Computed values

Task: estimate the PBEsol on r2SCAN geometries result for an extra Ru atom in amorphous SiOₓ with x = 1.5 (charge 0, mean over cells' lowest sites) (remark: not checked against measurements; the glass is a bond-switching model).
Answer: solution energy relative to bulk Ru 1.40 eV and insertion energy relative to an isolated Ru atom -6.37 eV

Q: What does DFT (r2SCAN) give for interstitial F in TiAl3 (space group I4/mmm) (most stable site, F next to 2 Al and 1 Ti, F taken from HF with release of H2) (remark: not checked against measurements)?
A: The energy of solution ΔE$_{sol}$ (ZPE not included) is 1.39 eV and the solution energy E$_{sol}$ including zero-point energy is 1.33 eV.

Task: estimate the PBEsol on rescaled r2SCAN geometries result for H bound to the Nb vacancy in NbAl$_3$ (space group I4/mmm) (H next to 4 Al, including the vacancy's formation, H taken from H2 gas, removed Nb referred to the pure element) (remark: not checked against measurements).
Answer: energy of solution ΔE$_{sol}$ (ZPE not included) 2.65 eV and solution energy including r2SCAN zero-point energy 2.64 eV

Q: What does r2SCAN+rVV10 give for one Cl2 molecule in reduced-density amorphous SiO$_2$ (at one cell's lowest site, centred 3.65 Å from the nearest atom of the undisturbed glass, closest contact Cl to O 2.79 Å) (remark: not checked against measurements; the glass is a bond-switching model)?
A: The solution energy E$_{sol}$ (gas-phase reference, negative = bound) is -0.56 eV and the ZPE correction to the solution energy is 0.02 eV.